Computed values

| compound | space group | functional | computed band gap Eg [eV] |
|---|---|---|---|
| Al7Sb5As2 | R3m | HSE06 | 1.1 |